Relaxed structures from a DFT study of these cases:
- P on Si's site with added H near the interface of HfO2/SiO2 on Si0.75Ge0.25(001) strained to Si
- P on Si's site near the interface of HfO2/SiO2 on Si0.75Ge0.25(001) strained to Si

They can include metastable forms and reference structures, such as a clean host or a free molecule. Learned potentials proposed many of the starting structures, and made any amorphous part.

A periodic cell (Ge22H5Hf33O130PSi99), relaxed in r2SCAN:
290
Lattice="10.8885 0 0 0 10.8885 0 1.0626 -0.3853 38.1647" pbc="T T T"
O 2.919 2.664 0.058
O 8.397 8.034 0.122
Si 4.106 3.783 0.213
Si 9.539 9.193 0.198
Si 1.657 1.664 0.307
Si 2.067 6.978 0.275
Si 4.158 9.292 0.269
Si 7.275 6.896 0.4
Si 7.565 1.72 0.464
Si 9.218 3.48 0.471
Si 0.323 8.061 1.483
Ge 2.903 10.852 1.514
Si 5.749 2.694 1.59
Si 3.135 5.418 1.623
Ge 5.669 8.089 1.634
Si 8.578 10.856 1.619
Ge 8.382 5.298 1.716
Ge 0.142 2.663 1.756
Si 4.38 1.276 2.912
Si 9.9 6.693 2.938
Ge 1.643 4.11 2.987
Si 1.612 9.423 2.956
Ge 7.108 9.516 2.963
Si 7.004 3.992 3.117
Si 4.426 6.692 3.096
Si 9.849 1.191 3.158
Ge 3.025 2.631 4.34
Si 3.011 8.089 4.346
Ge 8.501 8.059 4.33
Si 8.434 2.614 4.407
Si 0.293 5.41 4.416
Si 5.703 10.832 4.354
Si 5.748 5.361 4.508
Si 0.348 10.741 4.452
Si 7.075 1.261 5.733
Si 1.678 6.739 5.734
Si 4.392 9.429 5.739
Si 1.69 1.256 5.786
Si 4.364 3.979 5.777
Si 9.835 3.986 5.753
Si 7.157 6.717 5.808
Si 9.841 9.41 5.761
Si 0.308 2.623 7.134
Ge 5.71 2.58 7.144
Ge 3.014 5.36 7.145
Ge 0.302 8.039 7.142
Si 5.776 8.085 7.14
Si 3.071 10.797 7.134
Ge 8.461 10.794 7.119
Si 8.536 5.361 7.16
Si 9.853 1.261 8.515
Si 1.655 3.97 8.529
Ge 7.116 3.995 8.504
Si 4.432 6.71 8.509
Si 7.131 9.424 8.54
Ge 1.673 9.458 8.528
Si 4.402 1.191 8.577
Si 9.889 6.676 8.581
Si 3.025 2.597 9.856
Ge 8.469 2.585 9.934
Si 5.751 5.348 9.892
Ge 3.071 8.053 9.924
Si 8.548 8.104 9.879
Si 11.157 10.785 9.914
Si 0.38 5.332 9.965
Si 5.791 10.735 9.964
Si 7.189 6.715 11.144
Si 1.68 1.228 11.198
Si 4.422 3.905 11.225
Si 9.852 3.982 11.252
Si 4.444 9.368 11.341
Si 7.136 1.184 11.368
Si 1.76 6.695 11.37
Si 9.876 9.414 11.363
Ge 3.073 -0.062 12.628
Ge 11.16 2.545 12.572
Ge 8.544 5.454 12.602
Si 5.766 2.601 12.67
Si 3.187 5.285 12.662
Si 0.372 8.04 12.735
Ge 5.883 7.955 12.687
Si 8.446 10.705 12.783
Ge 1.612 4.042 13.915
Si 6.961 4.221 13.885
P 5.057 6.014 13.886
Si 1.772 9.427 14.045
Si 4.382 1.315 14.103
Si 9.761 1.277 14.081
Si 9.725 6.918 14.11
Ge 7.082 9.362 14.325
Si 10.897 5.229 15.189
Si 2.695 2.476 15.253
Si 8.606 3.036 15.279
Si 0.569 0.137 15.352
Si 5.171 10.437 15.437
H 7.794 6.043 15.645
O 1.648 1.308 15.715
O 9.805 4.075 15.716
Si 7.875 7.557 15.804
Si 3.353 8.829 15.766
Si 4.841 6.954 15.985
H 0.793 5.753 16.33
O 6.259 7.636 16.371
O 7.992 2.328 16.619
O 3.066 3.263 16.627
H 5.653 0.008 16.771
O 11.112 10.359 16.811
O 4.604 5.762 17.058
O 8.715 7.963 17.165
O 2.462 8.931 17.158
O 6.33 3.848 17.851
Si 1.115 9.496 17.875
Si 7.654 2.915 18.099
Si 2.514 3.351 18.149
O 0.975 3.927 18.21
O 10.019 5.924 18.158
Si 5.104 4.831 18.286
Si 9.665 7.486 18.376
O 11.059 8.301 18.398
O 9.077 3.556 18.602
O 2.594 1.869 18.768
Si 10.422 4.485 18.787
O 3.712 4.202 18.869
O 7.158 1.787 19.141
O 1.621 10.343 19.147
O 5.793 5.691 19.473
Si 1.929 0.88 19.843
O 8.889 7.726 19.812
O 6.565 10.268 20.139
O 11.384 1.566 20.204
Si 7.376 0.785 20.396
O 10.648 4.716 20.362
O 8.995 0.549 20.487
Si 6.287 5.324 20.972
O 2.837 0.7 21.157
O 7.75 4.695 21.226
Si 10.232 1.226 21.254
Si 9.122 8.089 21.375
Hf 5.93 8.963 21.453
O 5.207 4.277 21.616
O 6.293 6.807 21.658
O 10.297 9.07 21.659
O 6.963 1.369 21.837
O 3.174 5.878 21.792
Hf 9.639 4.597 21.986
O 4.087 8.359 22.059
O 9.875 2.565 22.16
O 7.784 8.697 22.195
O 9.272 6.709 22.28
O 1.485 7.842 22.258
O 2.778 3.258 22.377
Si 3.806 4.493 22.359
O 10.801 0.381 22.519
Si 2.936 7.305 22.501
O 5.292 10.41 22.738
Hf 3.104 1.166 23.063
Hf 11.484 9.351 23.244
O 11.221 4.926 23.303
Hf 7.491 6.754 23.477
O 2.481 10.071 23.502
Hf 6.459 0.969 23.733
O 4.845 2.113 23.826
O 1.465 1.902 23.883
O 6.388 5.135 23.937
O 3.738 4.764 24.002
O 8.774 4.939 24.103
Hf 10.319 1.634 24.163
O 8.288 2.057 24.208
O 3.246 7.321 24.182
O 5.798 7.716 24.212
Hf 1.777 3.915 24.33
Hf 4.354 9.287 24.266
O 11.37 7.907 24.761
O 10.563 -0.215 24.898
Hf 10.337 6.108 24.881
O 8.64 7.512 24.96
O 6.15 10.208 25.034
Hf 7.409 3.703 25.128
Hf 4.959 6.028 25.129
O 3.659 0.461 25.269
O 10.926 3.183 25.43
O 1.296 5.57 25.623
O 6.487 1.721 25.787
O 2.654 3.081 26.04
O 5.522 4.129 26.01
Hf 2.056 7.403 26.104
Hf 4.523 2.3 26.156
O 3.636 8.825 26.166
O 6.628 6.297 26.483
O 3.664 6.1 26.658
O 8.534 9.774 26.692
O 9.722 6.052 26.772
Hf 6.716 -0.248 26.911
Hf 10.431 10.475 26.928
O 1.398 0.83 27.02
O 7.931 3.776 27.031
Hf 8.213 7.608 26.955
O 1.169 9.155 27.014
O 9.87 1.514 27.142
Hf 2.944 10.496 27.057
Hf 0.886 2.767 27.29
O 4.706 0.688 27.569
O 6.419 8.795 27.728
Hf 6.414 4.865 27.986
O 4.96 3.264 28.234
O 1.813 6.964 28.204
O 9.845 7.956 28.252
O 7.291 1.063 28.367
O 10.337 3.945 28.357
Hf 8.813 2.52 28.509
O 2.241 3.815 28.46
Hf 3.189 5.587 28.617
O 7.915 6.134 28.697
Hf 9.854 5.872 28.92
O 5.118 6.278 28.986
O 2.687 9.711 29.016
O 10.542 10.379 29.023
Hf 11.604 8.547 29.135
Hf 5.613 1.722 29.392
O 0.888 1.899 29.501
O 7.213 3.451 29.546
Hf 5.712 8.24 29.542
O 5.388 10.418 29.88
O 3.693 1.463 30.039
Hf 2.348 2.955 30.339
O 11.019 6.93 30.274
O 9.234 1.909 30.41
O 2.918 5.084 30.524
O 7.316 8.126 30.538
Hf 10.852 0.52 30.73
Hf 3.548 10.316 30.663
O 9.477 4.666 30.898
O 4.323 8.393 31.004
O 11.728 9.365 31.041
O 5.795 2.499 31.382
Hf 7.874 3.24 31.531
O 1.914 0.836 31.751
O 1.02 3.688 31.764
Si 10.534 4.482 32.097
Si 7.663 8.384 32.095
O 3.451 3.345 32.238
O 7.041 4.927 32.224
Hf 11.12 7.847 32.29
O 9.839 0.108 32.415
O 2.347 7.185 32.41
O 9.127 7.837 32.368
O 7.423 9.944 32.416
Hf 2.465 5.158 32.596
Si 4.792 2.576 32.67
O 7.75 1.695 32.762
O 11.189 5.788 32.776
O 3.185 9.807 32.827
O 6.456 7.586 32.937
Si 8.36 0.237 33.046
O 4.236 1.087 33.038
Si 2.724 0.447 33.13
O 4.696 5.919 33.091
Hf 4.015 7.916 33.105
O 9.745 3.538 33.196
Si 6.343 5.924 33.252
O 5.422 3.286 33.997
O 11.183 8.68 34.09
O 1.913 0.732 34.46
O 2.419 5.141 34.555
O 8.224 0.022 34.664
O 7.169 5.81 34.657
Si 9.973 3.381 34.856
O 3.389 7.562 34.962
O 11.501 2.833 35.2
O 8.784 2.45 35.4
O 9.63 4.86 35.397
O 9.253 7.42 35.396
O 3.48 2.504 35.476
Si 5.108 2.753 35.523
Si 10.755 8.082 35.517
Si 1.952 1.913 35.579
Si 8.484 6.008 35.605
Si 2.427 6.385 35.586
Si 7.797 1.186 35.697
O 6.186 1.519 35.659
O 11.809 6.909 35.875
O 5.463 3.743 36.773
O 10.838 9.152 36.767
O 1.882 1.209 37.038
O 2.86 5.797 37.043
O 7.892 5.91 37.113
O 8.146 0.698 37.189
H 5.888 9.474 37.233
H 10.779 3.54 37.322
O 4.117 7.801 37.949

A periodic cell (Ge22H5Hf33O130PSi99, charge +1, net moment 1 μB), relaxed in r2SCAN:
290
Lattice="10.8885 0 0 0 10.8885 0 1.0626 -0.3853 38.1647" pbc="T T T"
O 2.9 2.67 0.085
Si 4.088 3.788 0.225
O 8.376 8.042 0.152
Si 9.52 9.198 0.213
Si 1.635 1.671 0.315
Si 2.044 6.982 0.283
Si 4.134 9.301 0.283
Si 7.254 6.9 0.411
Si 7.545 1.726 0.471
Si 9.196 3.487 0.484
Si 0.3 8.06 1.5
Ge 2.878 10.858 1.531
Si 5.728 2.695 1.605
Si 3.11 5.422 1.634
Ge 5.644 8.094 1.645
Si 8.554 10.861 1.632
Ge 8.356 5.3 1.732
Ge 0.118 2.665 1.768
Si 4.355 1.28 2.929
Ge 1.616 4.115 2.997
Si 9.872 6.695 2.956
Si 1.589 9.425 2.97
Ge 7.081 9.523 2.974
Si 6.98 3.993 3.134
Si 4.397 6.698 3.106
Si 9.824 1.195 3.171
Ge 8.467 8.062 4.345
Ge 2.995 2.636 4.352
Si 8.41 2.613 4.425
Si 0.263 5.409 4.434
Si 2.984 8.09 4.364
Si 5.675 10.834 4.373
Si 5.716 5.366 4.515
Si 0.322 10.743 4.465
Si 1.66 1.26 5.798
Si 7.051 1.26 5.754
Si 4.335 3.986 5.785
Si 9.807 3.985 5.775
Si 1.648 6.738 5.751
Si 7.114 6.723 5.82
Si 4.364 9.43 5.76
Si 9.814 9.41 5.771
Si 3.039 10.802 7.148
Ge 8.436 10.786 7.139
Si 0.282 2.62 7.16
Ge 5.682 2.591 7.153
Ge 2.985 5.359 7.164
Si 8.489 5.363 7.163
Ge 0.268 8.038 7.156
Si 5.739 8.086 7.171
Si 9.824 1.252 8.537
Ge 7.077 4.007 8.524
Si 4.386 6.711 8.543
Ge 1.637 9.461 8.54
Si 4.38 1.198 8.577
Si 1.64 3.961 8.551
Si 9.838 6.671 8.579
Si 7.113 9.414 8.568
Si 3.021 2.59 9.884
Ge 8.432 2.586 9.941
Si 0.317 5.321 9.945
Si 5.71 5.355 9.926
Si 8.517 8.079 9.921
Si 11.13 10.778 9.945
Ge 3.015 8.061 9.957
Si 5.778 10.758 9.96
Si 1.659 1.225 11.217
Si 7.142 6.71 11.204
Si 4.39 3.92 11.269
Si 9.82 3.972 11.256
Si 4.418 9.414 11.319
Si 7.086 1.221 11.39
Si 1.625 6.709 11.355
Si 9.831 9.414 11.404
Ge 3.067 -0.06 12.644
Ge 11.128 2.528 12.577
Si 3.04 5.309 12.594
Ge 8.445 5.347 12.628
Si 5.771 2.643 12.741
Ge 5.804 7.998 12.689
Si 11.215 8.06 12.816
Si 8.433 10.758 12.79
P 4.856 6.072 13.731
Ge 1.595 4.004 13.909
Si 9.849 1.184 14.122
Si 4.38 1.328 14.111
Si 7.085 4.061 14.084
Si 9.72 6.729 14.114
Si 1.875 9.361 14.091
Ge 7.017 9.467 14.304
Si 2.701 2.473 15.268
Si 8.73 2.882 15.345
Si 10.934 5.13 15.271
Si 0.67 0.063 15.362
H 6.938 5.839 15.547
Si 5.218 10.539 15.519
Si 8.2 7.832 15.606
O 1.676 1.291 15.742
O 9.879 3.975 15.826
Si 4.9 6.842 15.823
O 6.755 6.802 15.846
Si 3.511 8.847 15.838
H 0.831 5.753 16.357
O 3.046 3.299 16.62
O 8.06 2.22 16.684
H 5.726 0.13 16.835
O 11.202 10.278 16.81
O 4.728 5.806 17.039
O 8.775 8.029 17.12
O 2.581 8.882 17.2
O 6.367 3.831 17.801
Si 1.212 9.454 17.899
Si 7.679 2.888 18.122
O 9.98 5.932 18.116
Si 2.518 3.381 18.156
O 0.983 3.966 18.223
Si 5.162 4.822 18.276
Si 9.709 7.503 18.375
O 11.139 8.253 18.388
O 9.085 3.563 18.623
O 2.603 1.903 18.777
O 3.74 4.243 18.824
Si 10.417 4.51 18.799
O 1.7 10.344 19.138
O 7.136 1.804 19.178
O 5.857 5.674 19.453
O 8.909 7.776 19.775
Si 1.954 0.892 19.853
O 6.553 10.274 20.145
O 11.387 1.534 20.186
Si 7.373 0.783 20.421
O 10.648 4.786 20.357
O 8.995 0.555 20.474
Si 6.309 5.336 20.981
O 2.859 0.721 21.162
O 7.763 4.698 21.236
Si 10.233 1.226 21.251
Si 9.135 8.117 21.361
Hf 5.926 8.987 21.492
O 5.21 4.3 21.605
O 6.309 6.829 21.638
O 10.324 9.084 21.628
O 3.181 5.894 21.795
O 6.98 1.362 21.862
Hf 9.653 4.613 22.002
O 4.08 8.376 22.03
O 9.893 2.582 22.135
O 9.273 6.73 22.247
O 7.804 8.724 22.183
O 1.485 7.849 22.267
O 2.795 3.273 22.382
Si 3.817 4.513 22.368
O 10.79 0.389 22.523
Si 2.942 7.323 22.504
O 5.276 10.442 22.76
Hf 3.121 1.182 23.08
Hf 11.488 9.362 23.248
O 11.234 4.943 23.304
Hf 7.509 6.782 23.474
O 2.479 10.084 23.502
Hf 6.468 0.985 23.763
O 4.856 2.137 23.84
O 1.472 1.916 23.878
O 6.401 5.166 23.934
O 3.75 4.788 24.007
O 8.788 4.964 24.091
Hf 10.328 1.649 24.169
O 8.3 2.086 24.207
O 3.26 7.349 24.183
O 5.808 7.75 24.184
Hf 1.79 3.93 24.337
Hf 4.35 9.316 24.291
O 11.378 7.922 24.767
O 10.571 -0.197 24.903
Hf 10.35 6.123 24.895
O 8.653 7.529 24.958
O 6.16 10.225 25.05
Hf 7.42 3.728 25.131
Hf 4.972 6.057 25.13
O 3.669 0.467 25.266
O 10.937 3.201 25.431
O 1.309 5.585 25.628
O 6.502 1.744 25.796
O 2.664 3.093 26.039
O 5.533 4.153 26.006
Hf 2.065 7.42 26.116
Hf 4.536 2.326 26.168
O 3.646 8.841 26.183
O 6.635 6.323 26.479
O 3.675 6.12 26.658
O 8.543 9.791 26.697
O 9.729 6.068 26.778
Hf 6.725 -0.234 26.93
Hf 10.44 10.495 26.937
O 1.407 0.849 27.023
O 7.941 3.8 27.032
Hf 8.223 7.628 26.962
O 1.177 9.173 27.02
O 9.877 1.535 27.148
Hf 2.95 10.515 27.073
Hf 0.891 2.785 27.3
O 4.714 0.706 27.572
O 6.432 8.809 27.739
Hf 6.421 4.886 27.987
O 4.971 3.279 28.228
O 1.82 6.981 28.209
O 9.852 7.971 28.259
O 7.298 1.081 28.378
O 10.343 3.965 28.363
Hf 8.819 2.54 28.518
O 2.252 3.828 28.462
Hf 3.196 5.603 28.622
O 7.919 6.156 28.697
Hf 9.858 5.89 28.933
O 5.124 6.293 28.989
O 2.691 9.731 29.026
O 10.548 10.396 29.028
Hf 11.609 8.565 29.145
Hf 5.618 1.741 29.399
O 0.89 1.917 29.503
O 7.216 3.472 29.549
Hf 5.717 8.254 29.552
O 5.394 10.437 29.884
O 3.698 1.483 30.043
Hf 2.348 2.972 30.346
O 11.023 6.948 30.284
O 9.237 1.929 30.417
O 2.917 5.102 30.527
O 7.318 8.135 30.55
Hf 10.854 0.537 30.738
Hf 3.556 10.335 30.672
O 9.478 4.687 30.905
O 4.328 8.413 31.014
O 11.726 9.383 31.05
O 5.797 2.519 31.39
Hf 7.875 3.258 31.539
O 1.915 0.856 31.755
O 1.02 3.708 31.77
Si 10.535 4.501 32.106
Si 7.663 8.4 32.106
O 3.452 3.365 32.242
O 7.04 4.943 32.235
Hf 11.118 7.866 32.3
O 9.838 0.125 32.421
O 2.346 7.205 32.419
O 9.127 7.852 32.382
O 7.422 9.961 32.421
Hf 2.466 5.178 32.6
Si 4.792 2.595 32.676
O 7.751 1.713 32.77
O 11.189 5.807 32.785
O 3.184 9.826 32.834
O 6.456 7.603 32.949
O 4.235 1.106 33.045
Si 8.359 0.253 33.05
Si 2.722 0.466 33.136
O 4.692 5.936 33.098
Hf 4.014 7.934 33.116
O 9.744 3.556 33.205
Si 6.34 5.94 33.26
O 5.415 3.304 34.008
O 11.178 8.694 34.105
O 1.908 0.749 34.465
O 2.414 5.154 34.562
O 8.223 0.037 34.67
O 7.16 5.823 34.669
Si 9.967 3.396 34.863
O 3.385 7.574 34.974
O 11.494 2.848 35.216
O 8.781 2.464 35.412
O 9.623 4.873 35.411
O 9.245 7.431 35.416
O 3.474 2.515 35.495
Si 5.101 2.765 35.53
Si 10.748 8.092 35.528
Si 1.944 1.927 35.586
Si 8.476 6.019 35.614
Si 2.421 6.397 35.591
Si 7.792 1.2 35.7
O 6.181 1.533 35.667
O 11.805 6.922 35.891
O 5.451 3.747 36.791
O 10.825 9.157 36.788
O 1.868 1.22 37.047
O 2.849 5.803 37.052
O 7.88 5.917 37.125
O 8.133 0.71 37.197
H 5.864 9.485 37.249
H 10.764 3.551 37.339
O 4.089 7.813 37.973

A periodic cell (Ge22H5Hf33O130PSi99, charge +1, net moment 1 μB), relaxed in r2SCAN:
290
Lattice="10.8885 0 0 0 10.8885 0 1.0626 -0.3853 38.1647" pbc="T T T"
O 2.89 2.672 0.076
O 8.366 8.044 0.143
Si 4.079 3.788 0.225
Si 9.511 9.199 0.214
Si 1.627 1.672 0.313
Si 2.034 6.983 0.286
Si 4.121 9.303 0.285
Si 7.245 6.902 0.41
Si 7.536 1.727 0.472
Si 9.185 3.489 0.484
Si 0.288 8.061 1.503
Ge 2.866 10.86 1.532
Si 5.716 2.694 1.605
Si 3.1 5.422 1.634
Ge 5.634 8.095 1.643
Si 8.543 10.862 1.632
Ge 8.345 5.302 1.733
Ge 0.108 2.667 1.765
Si 4.342 1.282 2.932
Ge 1.604 4.116 2.998
Si 9.858 6.697 2.96
Si 1.576 9.428 2.973
Ge 7.069 9.524 2.975
Si 6.968 3.994 3.134
Si 4.387 6.7 3.106
Si 9.813 1.197 3.17
Ge 8.452 8.064 4.348
Ge 2.982 2.639 4.355
Si 8.398 2.614 4.425
Si 0.251 5.41 4.435
Si 2.972 8.092 4.364
Si 5.662 10.835 4.374
Si 5.704 5.366 4.516
Si 0.308 10.745 4.468
Si 1.646 1.264 5.803
Si 7.037 1.263 5.754
Si 4.319 3.99 5.789
Si 9.793 3.987 5.777
Si 1.635 6.74 5.751
Si 7.098 6.723 5.823
Si 4.349 9.432 5.762
Si 9.799 9.413 5.775
Si 3.025 10.805 7.15
Ge 8.419 10.786 7.141
Si 0.265 2.622 7.164
Ge 5.669 2.595 7.152
Ge 2.967 5.361 7.167
Si 8.478 5.367 7.166
Ge 0.257 8.041 7.157
Si 5.718 8.083 7.174
Si 9.805 1.253 8.541
Ge 7.062 4.012 8.525
Ge 1.623 9.466 8.544
Si 4.368 1.201 8.578
Si 1.621 3.966 8.558
Si 4.361 6.714 8.553
Si 9.832 6.673 8.583
Si 7.096 9.408 8.566
Si 3.005 2.593 9.882
Ge 8.416 2.591 9.939
Si 5.693 5.36 9.926
Si 8.507 8.079 9.918
Si 11.109 10.776 9.947
Si 0.306 5.327 9.962
Ge 2.987 8.066 9.971
Si 5.761 10.751 9.955
Si 1.639 1.229 11.212
Si 7.129 6.713 11.2
Si 4.37 3.923 11.268
Si 9.794 3.981 11.264
Si 4.4 9.419 11.325
Si 7.073 1.214 11.377
Si 1.596 6.726 11.391
Si 9.811 9.413 11.41
Ge 3.03 -0.065 12.643
Ge 11.114 2.535 12.569
Si 3.05 5.337 12.603
Ge 8.413 5.345 12.635
Si 5.745 2.617 12.718
Ge 5.817 8.027 12.68
Si 8.423 -0.122 12.788
Si 11.147 8.056 12.863
P 4.928 6.053 13.71
Ge 1.564 4.042 13.889
Si 9.85 1.187 14.122
Si 4.351 1.32 14.107
Si 7.055 4.019 14.059
Si 1.838 9.369 14.108
Si 9.607 6.735 14.171
Ge 7.03 9.48 14.314
Si 2.678 2.509 15.233
Si 8.717 2.875 15.326
Si 10.883 5.145 15.261
Si 0.676 0.099 15.388
Si 5.183 10.513 15.505
Si 8.029 7.791 15.7
O 1.661 1.356 15.788
O 9.863 3.964 15.83
Si 4.988 6.895 15.756
Si 3.471 8.807 15.825
O 6.574 7.062 16.126
H 0.8 5.749 16.348
H 3.945 4.906 16.534
O 3.051 3.407 16.593
O 8.077 2.196 16.681
H 5.666 0.108 16.831
O 11.219 10.313 16.842
O 4.633 5.546 16.89
O 8.774 8.039 17.14
O 2.563 8.844 17.206
O 6.402 3.777 17.852
Si 1.21 9.443 17.907
Si 7.737 2.834 18.128
O 9.974 5.928 18.135
Si 2.505 3.356 18.151
O 1 3.971 18.237
Si 5.204 4.723 18.335
Si 9.697 7.507 18.378
O 11.129 8.253 18.403
O 9.124 3.53 18.636
O 2.607 1.86 18.704
O 3.759 4.186 18.834
Si 10.426 4.514 18.809
O 7.179 1.762 19.182
O 1.72 10.313 19.158
O 5.838 5.709 19.416
Si 1.979 0.873 19.832
O 8.908 7.771 19.791
O 6.588 10.249 20.148
O 11.424 1.54 20.171
Si 7.419 0.748 20.426
O 10.669 4.785 20.366
O 9.041 0.529 20.469
Si 6.325 5.356 20.959
O 2.906 0.746 21.129
Si 10.271 1.224 21.238
O 7.773 4.703 21.18
Si 9.139 8.114 21.37
Hf 5.936 8.988 21.502
O 5.219 4.316 21.564
O 6.322 6.838 21.618
O 10.322 9.085 21.649
O 3.191 5.901 21.782
O 7.026 1.333 21.865
Hf 9.657 4.61 21.999
O 4.086 8.379 22.009
O 9.907 2.576 22.117
O 9.276 6.722 22.25
O 7.812 8.718 22.204
O 1.492 7.851 22.262
O 2.815 3.278 22.361
Si 3.831 4.521 22.35
O 10.84 0.396 22.509
Si 2.951 7.33 22.494
O 5.275 10.454 22.758
Hf 3.146 1.185 23.058
Hf 11.502 9.365 23.248
O 11.241 4.934 23.295
Hf 7.521 6.794 23.482
O 2.497 10.092 23.485
Hf 6.486 0.982 23.763
O 4.875 2.14 23.825
O 1.498 1.922 23.866
O 6.41 5.171 23.915
O 3.767 4.793 23.989
O 8.796 4.965 24.085
Hf 10.35 1.653 24.155
O 8.32 2.092 24.202
O 3.271 7.356 24.173
O 5.814 7.758 24.169
Hf 1.807 3.932 24.328
Hf 4.356 9.328 24.293
O 11.389 7.923 24.765
O 10.582 -0.19 24.893
Hf 10.363 6.122 24.889
O 8.668 7.533 24.957
O 6.177 10.224 25.045
Hf 7.429 3.73 25.124
Hf 4.982 6.061 25.119
O 3.688 0.465 25.26
O 10.954 3.198 25.421
O 1.323 5.586 25.616
O 6.515 1.747 25.788
O 2.68 3.098 26.03
O 5.543 4.155 25.993
Hf 2.075 7.421 26.113
Hf 4.549 2.328 26.165
O 3.656 8.842 26.181
O 6.648 6.325 26.464
O 3.687 6.121 26.648
O 8.557 9.794 26.694
O 9.745 6.07 26.772
Hf 6.738 -0.234 26.929
Hf 10.452 10.501 26.932
O 1.422 0.853 27.013
O 7.952 3.803 27.023
Hf 8.236 7.631 26.962
O 1.188 9.177 27.015
O 9.891 1.539 27.146
Hf 2.961 10.517 27.073
Hf 0.904 2.787 27.296
O 4.727 0.706 27.567
O 6.444 8.81 27.734
Hf 6.433 4.889 27.978
O 4.986 3.278 28.214
O 1.833 6.984 28.202
O 9.861 7.971 28.257
O 7.311 1.085 28.372
O 10.356 3.969 28.356
Hf 8.831 2.545 28.515
O 2.267 3.828 28.454
Hf 3.207 5.604 28.617
O 7.93 6.159 28.685
Hf 9.87 5.891 28.932
O 5.135 6.294 28.98
O 2.701 9.736 29.023
O 10.559 10.399 29.02
Hf 11.619 8.567 29.143
Hf 5.629 1.744 29.396
O 0.899 1.92 29.493
O 7.226 3.477 29.542
Hf 5.724 8.257 29.549
O 5.407 10.442 29.879
O 3.708 1.488 30.033
Hf 2.355 2.975 30.342
O 11.037 6.949 30.277
O 9.247 1.934 30.41
O 2.924 5.105 30.519
O 7.324 8.133 30.545
Hf 10.863 0.54 30.734
Hf 3.569 10.341 30.67
O 9.486 4.693 30.896
O 4.336 8.417 31.008
O 11.728 9.386 31.046
O 5.803 2.527 31.383
Hf 7.882 3.264 31.537
O 1.922 0.86 31.745
O 1.025 3.712 31.763
Si 10.54 4.506 32.1
Si 7.669 8.399 32.102
O 3.457 3.368 32.235
O 7.044 4.947 32.228
Hf 11.125 7.871 32.302
O 9.844 0.13 32.414
O 2.353 7.209 32.414
O 9.133 7.851 32.373
O 7.431 9.961 32.413
Hf 2.473 5.182 32.599
Si 4.797 2.599 32.671
O 7.754 1.713 32.757
O 11.195 5.811 32.779
O 3.187 9.829 32.827
O 6.46 7.605 32.944
Si 8.364 0.255 33.045
O 4.24 1.108 33.031
Si 2.726 0.47 33.13
O 4.695 5.94 33.091
Hf 4.018 7.938 33.117
O 9.744 3.561 33.194
Si 6.343 5.942 33.256
O 5.417 3.307 34.004
O 11.176 8.7 34.102
O 1.909 0.753 34.455
O 2.419 5.158 34.557
O 8.224 0.041 34.663
O 7.161 5.824 34.664
Si 9.967 3.4 34.857
O 3.388 7.576 34.97
O 11.494 2.851 35.205
O 8.778 2.467 35.399
O 9.623 4.877 35.402
O 9.243 7.434 35.408
O 3.473 2.517 35.483
Si 5.101 2.767 35.528
Si 10.745 8.096 35.527
Si 1.944 1.929 35.581
Si 8.476 6.021 35.612
Si 2.421 6.399 35.591
Si 7.791 1.203 35.696
O 6.18 1.534 35.657
O 11.803 6.925 35.878
O 5.448 3.746 36.789
O 10.822 9.157 36.787
O 1.864 1.222 37.039
O 2.843 5.806 37.05
O 7.879 5.917 37.12
O 8.132 0.715 37.191
H 5.849 9.488 37.249
H 10.747 3.55 37.335
O 4.075 7.817 37.971
